DFT results

r2SCAN predicts that orthorhombic BaMg<sub>4</sub>Cu [Pmma] has a volume of 26 Å^3/atom.
r2SCAN predicts that MgPt2Al2 [Pmmn] has a volume of 17 Å^3/atom.
r2SCAN predicts that tetragonal FePt<sub>9</sub>Al<sub>2</sub> [P4/mmm] has a volume of 15 Å^3/atom.
r2SCAN predicts that monoclinic BaSr<sub>6</sub>Zn<sub>2</sub> [C2/m] has a volume of 45 Å^3/atom.
r2SCAN predicts that Y9InSi3S21 [R3] has a volume of 21 Å^3/atom.
r2SCAN gives tetragonal Au<sub>2</sub>NbAl [P4/mmm] a volume of 17 Å^3/atom.
r2SCAN predicts that Sc3Rh5 [Cmmm] has a volume of 16 Å^3/atom.
r2SCAN gives hexagonal K<sub>3</sub>Co<sub>2</sub>H<sub>9</sub> [P6<sub>3</sub>/mmc] a volume of 13 Å^3/atom.